DFT results

- B4CoFe3 [Pm], -1.5% uniaxial deformation along [010]: GGA-PBE net magnetic moment μ 0.44 Bohr magnetons per atom